interstitial Sn in amorphous AlN, averaged over the lowest-energy site in each cell / DFT (r2SCAN) (remark: not checked against measurements; a learned potential made the glass) / (+1/+2) defect level above the top of the valence band 1.03 eV / (0/+1) defect level above the top of the valence band 1.42 eV
zinc-blende SiGe (F-43m, #216), Se_Si, ordered alloy, lowest-energy configuration for each charge state / DD-r2SCAN (remark: not checked against measurements) / (0/+1) defect level above the top of the valence band 0.69 eV / pressure coefficient of the (+1/0) charge transition level with respect to the valence band edge -2 meV/GPa / rate of change with pressure of E_C − E_T for the (+1/0) level -15 meV/GPa